DFT results

- *NHN → *NH + *N over W(110): optB88-vdW//rev-vdW-DF2 (remark: not checked against measurements) reaction energy E_rxn, non-interacting separate adsorbates -2.33 eV